HSE06 run on monoclinic CrCs4SSe3 [#8] finished: crystal density = 3.870 g/cm³, ⟨dNN⟩ = 2.857 angstrom, lattice parameter a = 10.16 angstrom, cell length b = 10.24 angstrom, c lattice constant = 8.564 angstrom, conventional-cell β = 124.9 deg
PBEsol run on orthorhombic Au2S2SnTe [#36] finished: crystal density = 7.275 g/cm³, ⟨dNN⟩ = 2.396 angstrom, lattice parameter a = 11.70 angstrom, cell length b = 7.892 angstrom, c lattice constant = 6.966 angstrom, average distance d_avg from Au to the 4 nearest atoms = 2.890 angstrom
r²SCAN run on ScHfZr5Ti [Amm2] finished: crystal density = 6.673 g/cm³, ⟨dNN⟩ = 3.116 angstrom, lattice parameter a = 5.050 angstrom, cell length b = 6.447 angstrom, c lattice constant = 11.12 angstrom, average distance d_avg from Zr to the 12 nearest atoms = 3.178 angstrom
HSE06 run on tetragonal AsO8Sc2V [#119] finished: crystal density = 4.077 g/cm³, ⟨dNN⟩ = 1.766 angstrom, lattice parameter a = 6.765 angstrom, c lattice constant = 6.119 angstrom, average distance d_avg from Sc to the 8 nearest atoms = 2.241 angstrom
r²SCAN run on monoclinic Cd6S2SeTe3 [#8] finished: crystal density = 5.420 g/cm³, ⟨dNN⟩ = 2.646 angstrom, lattice parameter a = 16.40 angstrom, cell length b = 4.433 angstrom, c lattice constant = 10.50 angstrom, conventional-cell β = 105.6 deg
PBEsol run on monoclinic Ag2Co3NiSb8 [#8] finished: crystal density = 8.540 g/cm³, ⟨dNN⟩ = 2.630 angstrom, lattice parameter a = 18.07 angstrom, cell length b = 4.232 angstrom, c lattice constant = 7.317 angstrom, conventional-cell β = 97.75 deg
r²SCAN run on tetragonal Ge3Hf8Ni [#89] finished: crystal density = 12.54 g/cm³, ⟨dNN⟩ = 2.727 angstrom, lattice parameter a = 6.548 angstrom, c lattice constant = 5.266 angstrom, average distance d_avg from Ge to the 10 nearest atoms = 2.774 angstrom, average distance d_avg from Ni to the 10 nearest atoms = 2.746 angstrom
r²SCAN run on orthorhombic Cd2P4SiSn [#40] finished: crystal density = 4.393 g/cm³, ⟨dNN⟩ = 2.345 angstrom, lattice parameter a = 8.201 angstrom, cell length b = 8.197 angstrom, c lattice constant = 11.15 angstrom, average distance d_avg from Cd to the 4 nearest atoms = 2.559 angstrom
r²SCAN run on orthorhombic Au2CuTa3Zn6 [#65] finished: crystal density = 12.67 g/cm³, ⟨dNN⟩ = 2.697 angstrom, lattice parameter a = 4.002 angstrom, cell length b = 12.08 angstrom, c lattice constant = 7.551 angstrom, average distance d_avg from Cu to the 12 nearest atoms = 2.716 angstrom
PBEsol run on monoclinic CHo2O2P2 [#12] finished: crystal density = 6.132 g/cm³, ⟨dNN⟩ = 1.984 angstrom, average P nearest-neighbor distance = 1.631 angstrom
HSE06 run on monoclinic Cd2CuGaS3Te [#8] finished: crystal density = 4.983 g/cm³, ⟨dNN⟩ = 2.411 angstrom, lattice parameter a = 8.236 angstrom, cell length b = 8.123 angstrom, c lattice constant = 7.076 angstrom, conventional-cell β = 125.0 deg
PBEsol run on monoclinic CsF6H3Tl2 [#12] finished: crystal density = 4.509 g/cm³, ⟨dNN⟩ = 1.569 angstrom, lattice parameter a = 7.535 angstrom, cell length b = 13.08 angstrom, c lattice constant = 5.559 angstrom, conventional-cell β = 117.7 deg